| compound | space group | case | functional | remark | result |
|---|---|---|---|---|---|
| dititanium oxide | Pnnm | nonmagnetic calculation | r2SCAN meta-GGA | - | average volume per atom 12.0 Å³ per atom |
| LiScHf4Zr15O39 | P1 | - | G0W0 with spin-orbit coupling | - | calculated E_gap 2.66 eV |
| Ba8Au9Bi9 (10-11) | P6_3mc | - | r2SCAN meta-GGA | perhaps lowered by a distortion | surface energy 0.50 J/m² |
| Li4Co5Ge3O16 | P2 | - | r²SCAN+U | - | modulus of elasticity in shear 94 GPa; Young's modulus E 237 GPa |
| CdGe2O5 | Pbam | - | r2SCAN meta-GGA | - | bulk modulus B 180 GPa |
| TaBe2C2 | P-3m1 | - | r2SCAN meta-GGA | - | modulus of elasticity in shear 241 GPa; Young's modulus E 553 GPa |
| Sc37Si30S7 | C2/m | - | r2SCAN meta-GGA | - | density 3.24 g cm⁻³; energy relative to the most stable decomposition products 55 meV per atom; cohesive energy Ec 5.24 eV atom⁻¹; electronic DOS g(EF) 0.49 per eV per atom |
| FeNi2B | Pnma | - | r2SCAN meta-GGA | - | calculated E_gap 0.00 eV |
| Bi7Te8Se2Cl2 | R-3m | - | r²SCAN+rVV10 | - | average volume per atom 33.2 Å³ per atom |
| Ag2PbAl2Sn3S8 | P21 | - | r²SCAN+rVV10 | - | total magnetic moment per atom 0.00 μB per atom |
| FeTiN2 | P4/mmm | - | r2SCAN meta-GGA | - | calculated E_gap 0.00 eV |
| B3ON2F | Pnma | - | r²SCAN+rVV10 | - | total magnetic moment per atom 0.00 μB per atom |
| C15 LaIr2 | - | - | r2SCAN meta-GGA | - | spin polarization P of the electric current (P < 0 for minority spin) 0.00 %; ħω_p (minimum over directions) 2.51 eV; intraband plasma frequency maximised over crystal directions 2.51 eV; bulk resistivity times mean free path, ρ0λ 31.7 10⁻¹⁶ Ω m²; resistivity × electron MFP, best axis 31.7 10⁻¹⁶ Ω m²; resistivity × electron MFP, worst axis 31.7 10⁻¹⁶ Ω m² |
| ThMgSbN | R-3m | - | r2SCAN meta-GGA | - | heat of formation -1.22 eV atom⁻¹ |
| Cu2Zn2VW3O16 | P2 | - | r2SCAN meta-GGA | - | density 7.36 g cm⁻³; cohesive energy Ec 5.44 eV atom⁻¹; electronic DOS g(EF) 0.222 per eV per atom |
| PbCd2S3 | Pmn21 | - | HSE06 hybrid DFT | - | calculated E_gap 2.10 eV |
| MgZrN2 | P3m1 | - | r2SCAN meta-GGA | - | total magnetic moment per atom 0.00 μB per atom |
| La2TeO6 | P321 | - | derived from HSE06, and from the study of self-trapping (r²SCAN, with the carrier's self-interaction removed), with any spin-orbit correction | - | calculated energy gap, corrected for any spin-orbit coupling, minus the depth of the self-trapped electron state below the CBM 1.89 eV |
| VRu3Ir2 | P-62m | - | r2SCAN meta-GGA | - | total magnetic moment per atom 0.00 μB per atom |
| NaCaSnON | R3m | - | r²SCAN+rVV10 | - | heat of formation -1.39 eV atom⁻¹ |
| BeNi7Se15S | Cm | - | r2SCAN meta-GGA | - | density 6.16 g cm⁻³; energy relative to the most stable decomposition products 66 meV per atom; cohesive energy Ec 3.54 eV atom⁻¹ |
| LiSrSb | Pnma | - | r2SCAN meta-GGA | - | heat of formation -1.14 eV atom⁻¹ |
| Ca4ZnSi3 | Imm2 | - | r2SCAN meta-GGA | - | average volume per atom 24.4 Å³ per atom |
| Sr3GaN3 | P21/c | - | r²SCAN+rVV10 | - | heat of formation -0.83 eV atom⁻¹ |